Calculated properties

Task: estimate the r²SCAN result for cleavage fracture on (110) planes in TaC in Fm-3m (separated between two adjacent mixed Ta–C layers, originally 1.58 Å apart).
Answer: number of broken bonds per unit area 28.4 per nm² and longitudinal elastic constant normal to the plane 643 GPa

Task: estimate the PBEsol on r2SCAN+rVV10 geometries result for a substitutional Sn atom occupying the Nb site at the (11-20) wall between 180° domains in R3c LiNbO3 (Y wall, defect charge -1, fractional position (0, 0, 0) in the non-polar parent's rhombohedral cell, areal density one defect per 82 Å²) (remark: not checked against measurements).
Answer: activation energy for motion of an equal area of pristine domain wall 0.172 eV

Q: What does DD-PBE0 give for fluorine incorporated in place of oxygen in an amorphous oxide of In, Ga and Zn in the atomic ratio 2:1:3 (at an O site originally bonded to Ga at 1.84 Å, Zn at 2.00 Å, Ga at 2.15 Å, In at 2.18 Å, Fermi level at the conduction band minimum, against ½F2 and ½O2) (remark: a learned potential made the glass; not checked against measurements; one site in one model)?
A: The charged-state formation energy (q = +1) is -0.30 eV and the charged-state formation energy (q = -1) is 0.08 eV.

Q: What does PBE0-D3(BJ) give for the gas-phase reaction SiI3N(C(CH3)(NCH3))(CH3) → SiIN(C(CH3)(NCH3))(CH3) + I2 (remark: not checked against measurements)?
A: The reaction enthalpy at 298 K is 253.2 kJ mol⁻¹ and the reaction entropy change, ΔSr, at 298 K and 1 bar is 189 J/(mol K).

Q: What does optB88-vdW//rev-vdW-DF2 give for (CH3)3CN* → CH3C(CH2)(CH3)N* + H* on the N-terminated ε-TaN(10-11) surface (remark: not checked against measurements)?
A: The reaction energy relative to isolated adsorbed species, without coadsorbate interactions is -0.47 eV.

Task: estimate the PBE0-D3(BJ)//ωB97X-D3(BJ) result for gaseous CBrI3 (name: bromotriiodomethane).
Answer: first vertical ionization energy 8.77 eV

Q: What does LC-ωPBE-D3(BJ)/SMD//B3LYP-D4 give for aqueous-phase Si–N bond breaking by H3PO4 in silicon nitride modeled by the SiF3-NH2 cluster (3 additional explicit water molecules, 1 M etchant, associative pathway, not the lowest path found) (remark: this method missed its lab check; rough, as a constrained structure stands in for a saddle; ωB97M-V's Si-N barriers are far below those from measured etch rates)?
A: The overall free-energy barrier ΔG‡ (25 °C, largest climb from the reactants or any earlier minimum) is 89.1 kJ mol⁻¹.

Q: What does r2SCAN+rVV10 give for oxygen-deficient La-doped rutile TiO2 (4 Ti-site La and 2 O vacancies in 8 f.u.) (lowest arrangement found, stress-free, space group Cc, the ideal rutile cell's axes a ≤ b) (remark: not checked against measurements; the rutile cell is probably only metastable; the rutile cell is partly reconstructed)?
A: The a-axis length is 4.849 Å, the b-axis length is 4.849 Å, the lattice constant c is 3.325 Å, the V per formula unit is 38.75 Å3 and the max(abs(α − 90°), abs(β − 90°), abs(γ − 90°)) is 7.4 degrees.

Q: What does r2SCAN+rVV10//rev-vdW-DF2 give for orthorhombic WO2 (remark: not checked against measurements)?
A: The harmonic formation enthalpy at 298 K relative to solid W and gaseous O2 at 1 bar is -2.134 eV/atom.

Q: What does transition-state theory on optB88-vdW//r2SCAN+rVV10 give for the reaction MoO2Cl2 → MoOCl2* + O* at a full inhibitor layer of acetylacetone (enol) (bound by Hacac → C5H7O2* + ½ H2; 2.7 per nm²), less one molecule per cell, on clean Co(0001) surface (supercell area 1.47 nm², p_gas = 10 Pa) (remark: not checked against measurements; from a constrained structure, not a true saddle; with estimated vibrations)?
A: The log10 of the first-order rate constant for reaction of the adsorbed species, in s⁻¹, at 400 °C is 9.0.

Task: estimate the RPBE//r2SCAN+rVV10 result for the etch step (*O)3SiF + NH3(g) → (*O)2SiF(NH2) + *OH (NH3 breaking the Si-O back bond) on OH-terminated amorphous SiO2 (4.1 OH nm⁻²) (Si site with initial bond lengths Si-F 1.58 Å and Si-O 1.60, 1.61, 1.63 Å, breaking the 1.61 Å bond, 1.45 nm² cell) (remark: not checked against measurements; one patch of a glass that a learned potential made; one site of one small amorphous model; the reference surface relaxed to a lower form; the surface is metastable, as it has a lower form).
Answer: E_ads of the reactant (negative if bound) -0.31 eV, E_rxn (product minus isolated reactants) -0.51 eV and energy of reaction from isolated reactants to product at the most favorable site sampled -0.56 eV

Q: What does r2SCAN ΔSCF on r2SCAN+rVV10 geometries give for an N atom (bonded to 2 C and Sn; one of 2 alike) of intact adsorbed Sn(NMe2)4 on clean Ru(0001) surface (surface coverage 0.99 nm⁻²) (remark: its lab check passed, but had no case like this; partly dissociated, with a bond stretched by over 18%; at best metastable, as a reacted form is lower)?
A: The N 1s core-level binding energy (CLBE, Fermi-level reference, aligned to one measured peak) is 397.26 eV.

Task: estimate the r2SCAN + Boltzmann transport result for Mg2Cu in Fddd (lattice parameters ordered a < b < c) (remark: this method missed its lab check).
Answer: EMFP at 295 K, ∥ a (ρλ product / phonon-limited resistivity) 22.9 nm, EMFP at 295 K, ∥ b (ρλ product / phonon-limited resistivity) 20.8 nm, phonon-limited electron mean free path at 295 K along the c axis, calculated as ρλ divided by the phonon-limited resistivity 23.2 nm, current-weighted average electronic mean free path in the a direction at 295 K 24.4 nm, b-axis electron mean free path at 295 K (current-weighted average) 22.5 nm and current-weighted electron mean free path along the c axis at 295 K 25.2 nm

Task: estimate the r2SCAN-D4//ωB97X-D3(BJ) result for the production of NCO⁻ plus SiH by dissociative attachment of a free electron to vapor-phase SiH(NCO) (remark: not checked against measurements).
Answer: thermodynamic threshold (T = 0 K) 1.25 eV

Q: What does LDA + Kubo-Greenwood on PBEsol geometries give for Ca randomly substituted for Al in Al4Ca in I4/mmm (6.0 defects per 100 lattice sites, i.e. 8% of the Al sublattice, static lattice, directionally averaged) (remark: not checked against measurements; the lattice partly rebuilt itself on relaxing)?
A: The residual (zero-temperature) resistivity is 136 micro-ohm cm and the ρ_res/c (c = defect concentration) is 23 μΩ cm per % of sites.

Task: estimate the rev-vdW-DF2 result for the dissociation of adsorbed CH2OH into adsorbed CH2 and OH on the Si-terminated C54 TiSi2(111) surface.
Answer: TS C···O distance (bond cleavage) 1.84 Å, TS imaginary mode frequency with a frozen slab (absolute value) 339 cm^-1, net QTAIM charge on the adsorbate in the transition state -0.82 e and ZPE difference between transition state and initial state -0.08 eV

Task: estimate the r²SCAN result for an In atom (bonded to 5 O at 2.04 to 2.27 Å) in reduced-density amorphous InGaZnO4 (ρ = 4.75 g cm⁻³) (defect-free quenched configuration #3) (remark: such values missed their lab check, which had only other elements; a learned potential made the glass).
Answer: ¹¹⁵In quadrupolar coupling constant C_Q -140 MHz and ηQ 0.33

Q: What does rev-vdW-DF2 give for CH3C* on Al/Ni-terminated NiAl(110) (cell cross-section 0.94 nm^2) (remark: not checked against measurements)?
A: The mean energy of formation per adsorbate from CH4(g) and H2(g) at 7.5 per nm² is 2.23 eV, the mean energy of formation per adsorbate from CH4(g) and H2(g) at 8.5 per nm² is 2.26 eV and the mean energy of formation per adsorbate from CH4(g) and H2(g) at 9.6 per nm² is 2.56 eV.

Q: What does CCSD(T)//ωB97X-D3(BJ) give for the gas-phase dissociative ionization e⁻ + SiHMe(OEt) → SiMe(OEt) + H⁺ + 2 e⁻ (remark: not checked against measurements)?
A: The thermodynamic threshold (T = 0 K) is 15.84 eV.

Q: What does ωB97X-D3(BJ) give for gaseous CrH2⁻ (sextet, anion of: chromium dihydride)?
A: The Hirshfeld partial charge on chromium is -0.32 e, the Hirshfeld (stockholder) charge of each H atom is -0.34 e, the Hirshfeld spin population ρ_spin(Cr) is 4.92 and the Hirshfeld Nα − Nβ for each H atom is 0.04.

Q: What does r²SCAN give for an As-on-O substitution (As_O) in m-HfO2 (O site, CN = 4 (Hf), d_avg = 2.20 Å, M = 1 μB (q = +4), 0 μB (q = +3)) (remark: it has rearranged away from the named sites; one charge is never the lowest (negative U); the host also self-traps holes; such barriers missed their lab check, and real ones can be far lower)?
A: The classical hole trapping barrier from configuration-coordinate potential energy curves, defect charge +3 before capture is 0.00 eV and the Marcus-theory energy barrier to hole capture, initial charge +3 is 0.00 eV.

Task: estimate the r²SCAN result for an amorphous ternary oxide containing indium and zinc in a mole ratio of 1 to 1 (defects: none) (remark: such values missed their lab check, which had only other elements; a learned potential made the glass).
Answer: site- and sample-averaged magnitude of the quadrupolar coupling C_Q for ¹¹⁵In (4 quenched samples) 202 MHz, ¹¹⁵In NMR quadrupolar coupling C_Q (mean absolute value, minimum over 4 melt-quench models) 196 MHz, ¹¹⁵In NMR quadrupolar coupling C_Q (mean absolute value, maximum over 4 melt-quench models) 205 MHz and scatter (1σ) of the mean size of the quadrupole coupling C_Q of ¹¹⁵In (over 4 quenched samples) 4 MHz

Q: What does r2SCAN on r2SCAN+rVV10 geometries give for a C atom (bonded to 3 C and Zr; one of 2 alike) of gaseous methoxo(methyl)bis(methylcyclopentadienyl)zirconium (Zr(MeCp)2Me(OMe)) (free molecule)?
A: The Q_Bader of C (ground state) is -0.13 e and the Bader charge on core-ionised C, counting the hole's positive charge is -1.25 e.

Q: What does ωB97M-V//ωB97X-D3(BJ) give for gaseous W (name: tungsten atom) (remark: not checked against measurements; a ground state's spin is unsure)?
A: The adiabatic ionization energy is 7.57 eV.

Q: What does r2SCAN-D4//ωB97X-D3(BJ) give for the gas-phase dissociative electron attachment e⁻ + AlCl2(NEt2) → AlCl(NEt2)⁻ + Cl (remark: not checked against measurements)?
A: The thermodynamic threshold (T = 0 K) is 3.44 eV.

Task: estimate the r²SCAN result for an O atom (bonded to 1 In and 3 Zn; to 1 In and 2 Ga without the defect; 3.92 Å from the defect) at interstitial H (charge -1; as a hydroxyl; nearest metals Zn at 2.3 Å, Ga at 2.4 Å, Ga at 2.4 Å, In at 2.8 Å and In at 3.2 Å) in non-crystalline In–Ga–Zn oxide with [In]:[Ga]:[Zn] = 1:3:2 (remark: such values missed their lab check; a learned potential made the glass; metals trap two of the electrons, and in HSE06 such forms are almost never as stable as charge +1; includes a lasting rearrangement of the glass).
Answer: nuclear quadrupole coupling constant C_Q of ¹⁷O -4.41 MHz and ηQ 0.61

Q: What does transition-state theory on optB88-vdW//r2SCAN+rVV10 give for HfCl4 adsorbed on a full inhibitor layer of butyltrihydroxysilane (bound by Si(nBu)(OH)3 → SiC4H11O3* + ½ H2; 5.4 per nm²), less one molecule per cell, on bare W(110) (1.48 nm² cell) (remark: not checked against measurements; the reference layer relaxed to a lower form; with estimated vibrations)?
A: The lg(k_des/s⁻¹), molecular desorption, T = 150 °C is 11.4, the lg(k_des/s⁻¹), molecular desorption, T = 250 °C is 12.4 and the lg(k_des/s⁻¹), molecular desorption, T = 350 °C is 13.0.

Q: What does optB88-vdW//rev-vdW-DF2 give for SiI3N(CH3)2 adsorbed on Si-terminated TiSi(210) (axes b < c < a) (remark: the same calculation in rev-vdW-DF2 missed its lab check on binding energies)?
A: The harmonic free energy of adsorption at 10 Pa and 200 °C is -0.03 eV, the harmonic free energy of adsorption at 10 Pa and 300 °C is 0.26 eV and the harmonic free energy of adsorption at 10 Pa and 400 °C is 0.55 eV.

Task: estimate the r²SCAN result for hexagonal close-packed Ti (remark: not checked against measurements; the lattice has imaginary phonons at 295 K in one or more functionals).
Answer: Ti s-state weight in the summed PDOS at EF 3 %, Ti p-orbital share of the PDOS at EF 7 % and Ti d-orbital share of the PDOS at EF 90 %

Task: estimate the HSE06 on r2SCAN geometries (VASP) result for Na in an interstitial site at the intrinsic (111) stacking fault in GaAs in F-43m (charge state +1) (remark: not checked against measurements; uncertain by about 0.005 eV from the potential step across the fault).
Answer: minimum segregation energy over sites in the planar fault, for the side of the polar fault on which the defect has the lower energy, negative if bound to the fault -0.449 eV

Task: estimate the r2SCAN-D4//ωB97X-D3(BJ) result for the gas-phase dissociative electron attachment e⁻ + GaCpCl2 → GaCl2 + Cp⁻ (remark: not checked against measurements).
Answer: thermodynamic threshold (T = 0 K) 0.81 eV

Q: What does r2SCAN on r2SCAN+rVV10 geometries give for a C atom (bonded to F, and to 2 Si and Ni of the surface) of intact adsorbed CF on bare, unpassivated NiSi(010) (space group No. 62, Pnma setting, b shortest) (surface coverage 0.89 nm⁻²) (remark: the thin slab distorts; the surface is metastable, as it has a lower form; a bond of the surface opens)?
A: The Q_Bader of C (ground state) is -0.89 e, the Bader charge on core-ionised C, counting the hole's positive charge is -1.08 e and the Bader electron gain ΔN of the adsorbate in response to core ionization (overestimates the transferred charge) is 0.93.